At the HSE06@PBE level, Na3SbS4 in I-43m (at 0.5 GPa) shows a calculated electronic band gap of 3.08 eV. According to GGA-PBE, ordered Ba$_{0.5}$Sr$_{0.5}$TiO$_{3}$ in Pm, #6 has a formation energy from the elements of -3.09 eV per atom. According to Stillinger-Weber (force field), ordered Cd$_{0.5}$Zn$_{0.5}$Se$_{0.5}$Te$_{0.5}$ in Pm, #6 has a ΔE vs. Pmm2 order of 6.980 meV/atom. According to r²SCAN, spinel MgTi$_{2}$O$_{4}$ (-2.4% (001) biaxial strain, out-of-plane dimension fixed) has an avg. NN distance r$_{NN}$ of 1.940 Å, a d$_{min}$(Ti–first shell) of 2.022 Å and a distance from Ti to its farthest first-shell neighbor of 2.027 Å. At the GGA-PBE level, CrGa4 in Im-3m shows a density of states within about 0.4 eV of the Fermi energy of 0.145 states/eV per atom. According to optB86b-vdW, γ-CuBr in F-43m (+1% uniaxial strain along [111]) has an E$_{strain}$ of 0.281 meV/atom and a σ (uniaxial, tension positive) of 0.402 GPa. According to r²SCAN, CoFe in Fd$\bar{3}$m, #227 (remark: doubtful: it includes the strain energy of another functional's geometry) has a ΔE vs. R$\bar{3}$m order of 23.93 meV/atom. At the MACE-MPA-0 (machine-learned potential) level, TaCrN$_{2}$ in Pmm2, #25 shows an average volume per atom of 9.7 Å³ per atom. According to LDA, SnS2 in I-42d has a cell length a of 5.377 Å, a unit cell dimension c of 10.44 Å, a crystal density of 4.023 g cm⁻³, an avg. NN distance r$_{NN}$ of 2.401 Å, a d$_{min}$(Sn–first shell) of 2.401 Å and a distance from Sn to its farthest first-shell neighbor of 2.401 Å. Experiment gives SnS2 (P-3m1) a density of 4.5 g/cm³ (288 to 298 K). According to GGA-PBE, RuAg in P4/mmm, #123 has a formation energy from the elements of 0.66 eV per atom. At the GGA-PBEsol level, FeCo$_{3}$B$_{4}$ in Cm, #8 shows an average volume per atom of 7.6 Å³ per atom. According to SCAN, La$_{3}$Y$_{3}$TaNbO$_{14}$ in P1, #1 (under biaxial strain of -0.8% in the (001) plane) (remark: doubtful) has a CBM effective mass of 1.78 m0.